According to DFT-PBEsol, an extra O atom at an interstitial site in an m-HfO2(010) stack between TiN(001) electrodes that already holds 7.5 more O per nm² (2.4 Å inside the electrode from interface 1, 9.4×10¹³ per cm²) (remark: one site in one model; the defect moves or rebonds away from this site) has a QTAIM atomic charge of O of -1.35 e.